At the r2SCAN+rVV10 level, tetragonal Hg4BeSe5 (I-4) shows a first moment of the normalized phonon density of states of 141 cm-1, an equivalent Debye temperature for the first phonon frequency moment of 271 K, a max. phononic bandgap width of 236 cm-1, an E_ZPE of 26.3 meV per atom and an isochoric specific heat capacity (298 K) of 0.195 J/g·K.
According to r2SCAN meta-GGA, BaSrMgTeO6 (F-43m) has a Ba phonon band center of 127 cm-1, a Sr phonon band center of 110 cm-1, a Mg phonon band center of 306 cm-1, a Te phonon band center of 268 cm-1 and an O phonon band center of 413 cm-1.
At the r2SCAN meta-GGA level, orthorhombic Ca3MoN4 (Pmn2_1) shows a Ca phonon band center of 227 cm-1, a Mo phonon band center of 277 cm-1 and a N phonon band center of 484 cm-1.
According to r2SCAN+U, cubic HoCu3Fe4O12 (Im-3) has a Ho phonon band center of 84 cm-1, a Cu phonon band center of 270 cm-1, a Fe phonon band center of 255 cm-1 and an O phonon band center of 443 cm-1.